crystal	symmetry	theory	remark	result
InIrO₆Sr₂	No. 14	r²SCAN	-	elastic stiffness C11 227 GPa; elastic stiffness C12 127 GPa; elastic stiffness C13 127 GPa; elastic stiffness C22 223 GPa; elastic stiffness C23 107 GPa; elastic stiffness C33 254 GPa
Ag4AuZn4	I4/mmm	r²SCAN	-	elastic stiffness C11 122 GPa; elastic stiffness C12 107 GPa; elastic stiffness C13 109 GPa; elastic stiffness C33 108 GPa; elastic stiffness C44 60.6 GPa; elastic stiffness C66 52.1 GPa
Rb4Nb2OS10	Pca21	r²SCAN+rVV10	-	elastic stiffness C44 8.6 GPa; elastic stiffness C55 9.8 GPa; elastic stiffness C66 10.9 GPa
C₂₄H₂₈B₂CaN₁₆O₂	No. 2	r²SCAN+rVV10	-	elastic stiffness C45 -1.7 GPa; elastic stiffness C46 -1.5 GPa; elastic stiffness C56 -4.7 GPa
Nb₃Sn₂V₃	No. 155	r²SCAN	-	elastic stiffness C11 218 GPa; elastic stiffness C12 128 GPa; elastic stiffness C13 110 GPa; elastic stiffness C33 192 GPa; elastic stiffness C44 60.6 GPa; elastic stiffness C14 8.7 GPa
Zr2PTe	R3m	r²SCAN	-	elastic stiffness C11 175 GPa; elastic stiffness C12 52.1 GPa; elastic stiffness C13 83.3 GPa; elastic stiffness C33 191 GPa; elastic stiffness C44 76.4 GPa; elastic stiffness C14 -15.2 GPa
Mn(H2PO4)2·4H2O	P-1	r²SCAN+U+rVV10	-	elastic stiffness C45 -3.5 GPa; elastic stiffness C46 2.9 GPa; elastic stiffness C56 -4.6 GPa
Al₇Ir₄Mg₃	No. 12	r²SCAN	-	elastic stiffness C11 235 GPa; elastic stiffness C12 78.8 GPa; elastic stiffness C13 107 GPa; elastic stiffness C22 241 GPa; elastic stiffness C23 73.2 GPa; elastic stiffness C33 178 GPa
Cu₂GeS₃	No. 157	r²SCAN	-	elastic stiffness C11 98.0 GPa; elastic stiffness C12 67.8 GPa; elastic stiffness C13 46.6 GPa; elastic stiffness C33 161 GPa; elastic stiffness C44 20.0 GPa; elastic stiffness C15 8.8 GPa
CaGaSbO5	C2/c	r²SCAN	elastically unstable	elastic stiffness C44 24.5 GPa; elastic stiffness C55 88.3 GPa; elastic stiffness C66 14.3 GPa; elastic stiffness C15 52.6 GPa; elastic stiffness C25 11.2 GPa; elastic stiffness C35 -7.9 GPa
Ga11O15N	P1	r²SCAN	-	elastic stiffness C45 -0.9 GPa; elastic stiffness C46 8.8 GPa; elastic stiffness C56 0.2 GPa
Sc4PdAg3	P4/mmm	r²SCAN	-	elastic stiffness C11 130 GPa; elastic stiffness C12 77.8 GPa; elastic stiffness C13 80.1 GPa; elastic stiffness C33 124 GPa; elastic stiffness C44 43.6 GPa; elastic stiffness C66 41.5 GPa
Cs₂O₇U₂	No. 12	r²SCAN	-	elastic stiffness C11 165 GPa; elastic stiffness C12 73.9 GPa; elastic stiffness C13 24.5 GPa; elastic stiffness C22 125 GPa; elastic stiffness C23 23.9 GPa; elastic stiffness C33 49.3 GPa
fluorite-type NiSi₂	-	r²SCAN	-	elastic stiffness C11 203 GPa; elastic stiffness C12 143 GPa; elastic stiffness C44 90.4 GPa
PdRhY₃	No. 2	r²SCAN	-	elastic stiffness C24 -6.5 GPa; elastic stiffness C25 -0.3 GPa; elastic stiffness C26 -5.7 GPa; elastic stiffness C34 7.2 GPa; elastic stiffness C35 4.8 GPa; elastic stiffness C36 6.1 GPa
Er6CoBr10	P-1	r²SCAN+rVV10	-	elastic stiffness C24 -0.6 GPa; elastic stiffness C25 -1.4 GPa; elastic stiffness C26 -7.4 GPa; elastic stiffness C34 -9.5 GPa; elastic stiffness C35 -6.1 GPa; elastic stiffness C36 0.5 GPa
Al₂H₄O₉Si₂	No. 9	r²SCAN+rVV10	-	elastic stiffness C11 162 GPa; elastic stiffness C12 35.8 GPa; elastic stiffness C13 17.4 GPa; elastic stiffness C22 147 GPa; elastic stiffness C23 18.3 GPa; elastic stiffness C33 103 GPa
Mn2Pt4Zn3	C2/m	r²SCAN	-	elastic stiffness C44 63.5 GPa; elastic stiffness C55 54.9 GPa; elastic stiffness C66 82.5 GPa; elastic stiffness C15 35.0 GPa; elastic stiffness C25 -6.0 GPa; elastic stiffness C35 -20.8 GPa
Co3O2(BO3)	Pbam	r²SCAN+U	-	elastic stiffness C11 366 GPa; elastic stiffness C12 139 GPa; elastic stiffness C13 131 GPa; elastic stiffness C22 339 GPa; elastic stiffness C23 97.8 GPa; elastic stiffness C33 279 GPa
PtSe₄Sn	No. 10	r²SCAN+rVV10	-	elastic stiffness C44 9.3 GPa; elastic stiffness C55 16.2 GPa; elastic stiffness C66 50.2 GPa; elastic stiffness C15 7.5 GPa; elastic stiffness C25 -7.4 GPa; elastic stiffness C35 1.5 GPa
Cu₂Nd₂O₅	No. 55	r²SCAN	-	elastic stiffness C44 63.3 GPa; elastic stiffness C55 79.8 GPa; elastic stiffness C66 81.1 GPa
FeGaIr	No. 189	r²SCAN	-	elastic stiffness C11 332 GPa; elastic stiffness C12 196 GPa; elastic stiffness C13 100 GPa; elastic stiffness C33 285 GPa; elastic stiffness C44 54.1 GPa
BaCa₂In₂Mg₂	No. 166	r²SCAN	-	elastic stiffness C11 69.5 GPa; elastic stiffness C12 15.6 GPa; elastic stiffness C13 12.0 GPa; elastic stiffness C33 43.2 GPa; elastic stiffness C44 18.9 GPa; elastic stiffness C14 -1.2 GPa
P₂Ti	No. 62	r²SCAN	-	elastic stiffness C11 249 GPa; elastic stiffness C12 60.0 GPa; elastic stiffness C13 74.4 GPa; elastic stiffness C22 269 GPa; elastic stiffness C23 67.8 GPa; elastic stiffness C33 316 GPa
GeSiTi₂	No. 38	r²SCAN	-	elastic stiffness C11 265 GPa; elastic stiffness C12 118 GPa; elastic stiffness C13 66.6 GPa; elastic stiffness C22 215 GPa; elastic stiffness C23 67.3 GPa; elastic stiffness C33 331 GPa
NbTa₂Te₆	No. 12	r²SCAN+rVV10	-	elastic stiffness C11 49.2 GPa; elastic stiffness C12 25.7 GPa; elastic stiffness C13 22.9 GPa; elastic stiffness C22 104 GPa; elastic stiffness C23 21.3 GPa; elastic stiffness C33 109 GPa
BaO₆TaV	No. 143	r²SCAN	-	elastic stiffness C11 201 GPa; elastic stiffness C12 98.4 GPa; elastic stiffness C13 50.0 GPa; elastic stiffness C33 99.0 GPa; elastic stiffness C44 32.7 GPa; elastic stiffness C14 -4.7 GPa
PdRhSr₆	No. 12	r²SCAN+rVV10	-	elastic stiffness C46 -0.2 GPa
Ta₄Ti	No. 166	r²SCAN	-	elastic stiffness C11 257 GPa; elastic stiffness C12 144 GPa; elastic stiffness C13 143 GPa; elastic stiffness C33 243 GPa; elastic stiffness C44 46.3 GPa; elastic stiffness C14 -11.2 GPa
AgAu₂Ba₆Pd	No. 146	r²SCAN	-	elastic stiffness C15 -1.1 GPa
C₁₄H₁₂CuN₈S₂	No. 15	r²SCAN+rVV10	-	elastic stiffness C44 5.3 GPa; elastic stiffness C55 10.1 GPa; elastic stiffness C66 5.5 GPa; elastic stiffness C15 1.5 GPa; elastic stiffness C25 -0.7 GPa; elastic stiffness C35 5.3 GPa
ilmenite-type O₃TiZn	No. 148	r²SCAN	-	elastic stiffness C15 -6.8 GPa